Calculations on U2ZrS5 (Pnma) (for T = 300 K) with r2SCAN yield a frequency below which heat is carried (50%) of 37 cm-1 and a frequency below which heat is carried (90%) of 102 cm-1.
With r2SCAN+U, we obtain for manganocolumbite (MnNb2O6) (for T = 300 K) a frequency below which heat is carried (50%) of 68 cm-1 and a frequency below which heat is carried (90%) of 188 cm-1.
Calculations on CaRu2O6 (Pnma) (for T = 300 K) with r2SCAN yield a frequency below which heat is carried (50%) of 80 cm-1 and a frequency below which heat is carried (90%) of 206 cm-1.
With r2SCAN, we obtain for GeSi (P-6m2) (at 300 K) a frequency below which heat is carried (50%) of 63 cm-1 and a frequency below which heat is carried (90%) of 131 cm-1.
With r2SCAN, we obtain for Li2O (Fm-3m) (at 300 K) a frequency below which heat is carried (50%) of 231 cm-1 and a frequency below which heat is carried (90%) of 430 cm-1.
Calculations on KLa2TaO6 (C2/m) (for T = 300 K) with r2SCAN yield a frequency below which heat is carried (50%) of 50 cm-1 and a frequency below which heat is carried (90%) of 145 cm-1.
Calculations on NaGaSi2O6 (C2/c) (at 600 K) with r2SCAN yield a frequency below which heat is carried (50%) of 87 cm-1 and a frequency below which heat is carried (90%) of 462 cm-1.
With r2SCAN, we obtain for LiCaAlF6 (P-31c) (at 300 K) a frequency below which heat is carried (50%) of 71 cm-1 and a frequency below which heat is carried (90%) of 179 cm-1.
Calculations on SnPO3F (P2_1/c) (for T = 300 K) with r2SCAN+rVV10 yield a frequency below which heat is carried (50%) of 41 cm-1 and a frequency below which heat is carried (90%) of 229 cm-1.
With r2SCAN, we obtain for ZnPtF6 (R-3) (at 300 K) a frequency below which heat is carried (50%) of 58 cm-1 and a frequency below which heat is carried (90%) of 130 cm-1.
Calculations on CuRhSnS4 (Imma) (at 300 K) with r2SCAN yield a frequency below which heat is carried (50%) of 45 cm-1 and a frequency below which heat is carried (90%) of 119 cm-1.
With r2SCAN, we obtain for CuZnV2O7 (C2) (at 300 K) a frequency below which heat is carried (50%) of 42 cm-1 and a frequency below which heat is carried (90%) of 222 cm-1.